{"formula": "Cu3Ag", "sg": "I4/mmm, tetragonal", "case": "on the lattice of Pd3Ag", "xc": "PBEsol", "remark": "doubtful", "c-axis Drude plasma frequency [eV]": 8.424}
{"formula": "AgCd2AlS4", "sg": "I-42m", "xc": "HSE06", "calculated lowest direct bandgap [eV]": 2.515}
{"formula": "CaHOF", "sg": "R3m, rhombohedral", "case": "+1.6% biaxial strain in the (0001) plane, other dimensions held", "xc": "r2SCAN", "remark": "without LO-TO splitting", "highest optical phonon frequency at Γ [1/cm]": 3674}
{"formula": "KLi2F3", "sg": "Immm, orthorhombic", "xc": "HISS", "remark": "without LO-TO splitting", "highest optical phonon frequency at Γ [1/cm]": 483}
{"formula": "NaTlSe3", "sg": "Cm", "xc": "r2SCAN", "remark": "doubtful: it relaxed to a cell whose proportions differ from the given one's by over 8%", "atomic volume [Å^3/atom]": 29.1}
{"formula": "Zr3TaV4Ge4", "sg": "I4mm, tetragonal", "xc": "r2SCAN", "lowest zone-center optical phonon frequency (negative if imaginary) [1/cm]": 102.1}
{"formula": "Nb2TaVC2", "sg": "Cm", "xc": "HSE06", "atomic volume [Å^3/atom]": 13.1}
{"formula": "Gd3As2Bi", "sg": "P-3m1", "xc": "MACE-MPA-0 (machine-learned potential)", "enthalpy of formation [eV per atom]": -1.32}
{"formula": "Zn6Te5S", "sg": "Cm, monoclinic", "xc": "r2SCAN+D3(BJ)", "atomic volume [Å^3/atom]": 26.8}
{"formula": "La4Al4SeS", "sg": "C2/m, monoclinic", "xc": "r2SCAN", "density ρ [g/cc]": 4.874, "average nearest-neighbor distance [Å]": 2.843, "lattice parameter a [Å]": 16.15, "lattice parameter b [Å]": 4.372, "lattice constant c [Å]": 7.569, "lattice parameter β (conventional cell) [deg]": 98.96}
{"formula": "Na5CuO2Te", "sg": "P4/mmm, tetragonal", "xc": "PBEsol", "C13 [GPa]": 23.66, "C33 [GPa]": 65.88, "C44 [GPa]": 11.00, "Poisson's ratio (Voigt–Reuss–Hill average)": 0.299, "polycrystalline P-wave velocity [km/s]": 4.267, "shear sound speed (polycrystalline) [km/s]": 2.283}
{"formula": "Mg4SSeTe2", "sg": "P3m1, trigonal", "xc": "PBEsol", "atomic volume [Å^3/atom]": 28.6}
{"formula": "IrPdCuAl", "sg": "F-43m", "case": "+1% uniaxial strain along [110]", "xc": "MACE-MPA-0 (machine-learned potential)", "lowest zone-center optical phonon frequency (negative if imaginary) [1/cm]": 136.3}
{"formula": "ScNi4Cu", "sg": "F-43m, cubic", "case": "at 6 GPa", "xc": "MACE-MPA-0 (machine-learned potential)", "remark": "without LO-TO splitting", "highest optical phonon frequency at Γ [1/cm]": 366}
{"formula": "LaCu2BiO2Se2", "sg": "P4mm", "xc": "r2SCAN+D3(BJ)", "electron effective mass [m₀]": 0.21}
{"formula": "CoWF6", "sg": "R-3", "xc": "MS-B86bl", "remark": "doubtful: it includes the strain energy of another functional's geometry", "enthalpy of formation [eV per atom]": -1.94}
{"formula": "SrMg2P2O8", "sg": "P-3, trigonal", "xc": "HSE06", "atomic volume [Å^3/atom]": 14.4}
{"formula": "TaVSn", "sg": "Imma, orthorhombic", "xc": "HSE06", "calculated band gap [eV]": 0.00}
{"formula": "Ti4AuIn3", "sg": "P4/mmm, tetragonal", "xc": "PBEsol", "electronic DOS in a window of about ±0.2 eV centered on the Fermi energy [states/eV per atom]": 0.874}
{"formula": "Ge2Sn", "sg": "P4/nmm, tetragonal", "xc": "PBEsol", "(ρλ)_c [10⁻¹⁶ Ω m²]": 7.251}
{"formula": "RuIrCuAl3", "sg": "P2/m, monoclinic", "xc": "r2SCAN", "electron-phonon coupling strength λ": 0.305, "electron mean free path at 300 K [nm]": 12.06}
{"formula": "ZrInGa2", "sg": "I-4m2, tetragonal", "xc": "HSE06", "electronic DOS in a window of about ±0.2 eV centered on the Fermi energy [states/eV per atom]": 0.244, "average Fermi velocity [10⁵ m/s]": 8.646, "VRH shear modulus G [GPa]": 70.37, "Hill-averaged Young's modulus [GPa]": 170.9, "C11 [GPa]": 173.7, "C12 [GPa]": 94.46}
{"formula": "barium aluminum niobate", "sg": "Fm-3m, cubic", "case": "+1.2% uniaxial strain along [111]", "xc": "r2SCAN", "lowest zone-center optical phonon frequency (negative if imaginary) [1/cm]": 134.0, "⟨ε∞⟩": 4.529, "directionally averaged long-wavelength refractive index": 2.128, "ne − no": 0.005}
{"formula": "HfV3Ga2N2", "sg": "P3m1, trigonal", "xc": "SevenNet-0 (machine-learned potential)", "C44 [GPa]": 56.68, "Poisson's ratio (Voigt–Reuss–Hill average)": 0.368, "polycrystalline P-wave velocity [km/s]": 5.114, "shear sound speed (polycrystalline) [km/s]": 2.334, "Debye temperature from elastic constants [K]": 334.1}